When the (Mg$_{\mathrm{Al}}$–Y$_{\mathrm{Al}}$) defect complex in w-aluminium nitride (charge +1, spin 1, about C1 symmetry, nucleus: Al with 4 N at 1.86 to 1.90 Å, 3.66 Å from the atom with the most spin) is calculated with HSE06 (remark: the isotropic part lacks core polarization), the principal ²⁷Al hyperfine value (smallest in size) is -12.7 MHz, the principal ²⁷Al hyperfine value (middle in size) is -13.7 MHz and the principal ²⁷Al hyperfine value (largest in size) is -14.1 MHz.
We ran HSE06 on the Hf$_{\mathrm{Al}}$ defect in θ-aluminium oxide in #12 (charge 0, spin 1/2, on the Al site with 6 O at a mean 1.93 Å, about Cs symmetry, nucleus: Al with 6 O at 1.84 to 2.00 Å, 4.39 Å from the atom with the most spin) (remark: the isotropic part lacks core polarization) and found that its principal ²⁷Al hyperfine value (smallest in size) is 30.9 MHz, its principal ²⁷Al hyperfine value (middle in size) is 31.2 MHz and its principal ²⁷Al hyperfine value (largest in size) is 35.4 MHz.
We ran HSE06 on Al on Ge's site next to Si on Ge's site in α-quartz GeO2 in P3121 (charge +1, spin 1, about C1 symmetry, nucleus: Al with 4 O at 1.68 to 1.84 Å, part of the defect, 1.84 Å from the atom with the most spin) (remark: the isotropic part lacks core polarization) and found that its principal ²⁷Al hyperfine value (smallest in size) is -23.0 MHz, its principal ²⁷Al hyperfine value (middle in size) is -23.9 MHz and its principal ²⁷Al hyperfine value (largest in size) is -25.7 MHz.